Within PET-OMAD-S (machine-learned potential), maldonite (Au2Bi) (P = 0.5 GPa) (remark: without LO-TO splitting) is found to have a highest-frequency Γ mode without LO–TO splitting of 190 cm^-1.